formula	space group	case	functional	remark	result
clean TiN(100) slab	-	O atom (bonded to C, and to Ti of the surface) of intact adsorbed CF3COOH, coverage = 0.86/nm2	PBEsol ΔSCF on r²SCAN+rVV10 geometries	not checked against measurements; at best metastable, as a reacted form is lower	O 1s core-electron binding energy shift (ΔCEBE) relative to O bound to C in an isolated CF3COOH molecule once the adsorbate-free substrate's work function is added -4.91 eV
SiO2/strained-Si0.75Ge0.25(001) (in-plane lattice constant of Si)	-	O atom (bonded to 2 Si at 1.60 to 1.61 Å with an angle of 146°; 3.8 Å from the defect's centre; 5.6 Å into the amorphous SiO2 from the interface) at interstitial H (charge -1; 4.3 Å into the amorphous SiO2 from the interface) in a stack	HSE06 ΔSCF	atoms' shifts narrowly missed their lab check; one small model of the interface; the alloy is an ordered stand-in	ΔE_B(O 1s) relative to the same atom in the defect-free system -0.61 eV
amorphous Ga-Zn-O with Ga:Zn = 2:1	-	O atom (neighbours Ga at 1.89 Å (which has 4 O), Ga at 1.91 Å (4 O), Zn at 2.11 Å (4 O), Zn at 2.20 Å (4 O)), melt-quench model no. 2, without defects	LAK ΔSCF on r²SCAN geometries	not checked against measurements; a learned potential made the glass	core-electron binding energy shift ΔCEBE of O 1s from the O mean in the defect-free film 0.55 eV
hexagonal La2O3	P-3m1	Si on La's site, charge -1, atom: O with 1 Si at 1.82 Å and 5 La at 2.59 to 2.97 Å, 1.8 Å from the defect	PBEsol ΔSCF on r²SCAN geometries	such values missed their lab check	O 1s core-level shift relative to the same site in the perfect crystal 0.84 eV; O 1s core-level binding energy shift relative to the average over O sites in the perfect crystal 0.59 eV
amorphous InGaZnO4 of low density (5.53 g/cm³)	-	O atom (neighbours Ga at 1.84 Å (which has 3 O), Zn at 1.94 Å (4 O), Zn at 1.95 Å (4 O), Zn at 2.36 Å (5 O); 3.33 Å from the defect) at an O vacancy (charge 0; the missing O was bonded to 2 Ga and 3 Zn; nearest metals Zn at 1.7 Å, Ga at 1.7 Å, Ga at 2.3 Å, Zn at 2.4 Å and Zn at 2.5 Å)	HSE06 ΔSCF on r²SCAN geometries	not checked against measurements; a learned potential made the glass	core-electron binding energy shift ΔCEBE of O 1s from the O mean in the defect-free film -0.50 eV
a-Al2O3 on a-InGaZnO4	-	O atom (bonded to 1 C at 1.39 Å, 1 Al at 1.99 Å and 1 Ga at 2.18 Å; bonded to the added C; 0.2 Å into the amorphous InGaZnO4 from the interface) at C on O's site with added H (charge +3; 0.3 Å into the amorphous InGaZnO4 from the interface) in a stack	PBEsol ΔSCF on HSE06 geometries	atoms' shifts narrowly missed their lab check; one small model of the interface; includes a wider rearrangement of the stack; atoms move off their sites; a lower structure may be missing	O 1s XPS peak shift toward higher binding energy from the average position inside the amorphous InGaZnO4 before the defect is introduced 1.37 eV; initial-state (IS) core-level shift ΔE_IS of O 1s, with the mean binding energy inside the defect-free amorphous InGaZnO4 taken as zero 0.61 eV; O 1s CLS, screening part (ref. mean line inside defect-free a-InGaZnO4) 0.76 eV
amorphous In-Ga-Zn oxide (In:Ga:Zn = 4:1:1)	-	O atom (neighbours Ga at 1.85 Å (which has 4 O), In at 2.16 Å (6 O), In at 2.16 Å (5 O); 2.09 Å from the defect) at an O vacancy (charge +2; the missing O was bonded to 2 In and 1 Ga; nearest metals In at 2.1 Å, In at 2.2 Å, Ga at 2.2 Å, In at 3.2 Å and In at 3.9 Å)	LAK ΔSCF on r²SCAN geometries	not checked against measurements; a learned potential made the glass; without the cell's charged background, about 0.2 eV higher per unit of positive charge	core-electron binding energy shift ΔCEBE of O 1s from the O mean in the defect-free film 0.60 eV
α-aluminium oxide	R-3c, No. 167	P_{O} defect, charge -1, atom: O with 4 Al at 1.79 to 2.16 Å, 2.8 Å from the defect	PBEsol ΔSCF on r²SCAN geometries	such values missed their lab check	O 1s core-level shift (CLS) referenced to the ideal bulk crystal -1.09 eV
amorphous In-Zn-O with In:Zn = 1:1	-	O atom (neighbours Zn at 1.93 Å (which has 4 O), In at 2.08 Å (5 O), Zn at 2.12 Å (4 O), In at 2.24 Å (6 O); 2.93 Å from the defect) at an O vacancy (charge +2; the missing O was bonded to 1 In and 3 Zn; nearest metals Zn at 2.3 Å, Zn at 2.3 Å, Zn at 2.5 Å, In at 2.5 Å and Zn at 3.0 Å)	HSE06 ΔSCF on r²SCAN geometries	not checked against measurements; a learned potential made the glass; without the cell's charged background, about 0.2 eV higher per unit of positive charge	core-electron binding energy shift ΔCEBE of O 1s from the O mean in the defect-free film 0.17 eV
α-cristobalite SiO2(101) with 4.9 single silanols per nm²	-	O atom (in C2H6InO3; bonded to 2 O) of the adsorbed product of the step O-InMe2* + O3 → O-InMe(OOOMe)* (earlier: InMe3 binds at O-H and loses Me as CH4), coverage 0.61 per nm²	HSE06 ΔSCF on r²SCAN+rVV10 geometries	not checked against measurements; the product may have lower forms	core-level O 1s binding-energy shift (relative to O bonded to 2 O in gaseous O3) -6.98 eV
bixbyite In2O3	Ia-3	Ni on In's site, charge +1, on the In site with 6 O at 2.18 Å, atom: O with 1 Ni at 1.94 Å and 3 In at 2.21 to 2.27 Å, 1.9 Å from the defect	PBEsol ΔSCF on r²SCAN geometries	such values missed their lab check	O 1s core-level shift (CLS) referenced to the ideal bulk crystal 0.33 eV
a-Al2O3 on a-Si3N4	-	O atom (bonded to 3 Al at 1.77 to 1.93 Å; 1.1 Å into the amorphous Al2O3 from the interface) in a stack	r²SCAN ΔSCF on HSE06 geometries	atoms' shifts narrowly missed their lab check; one small model of the interface	O 1s CLS vs. mean BE inside a-Al2O3 -0.89 eV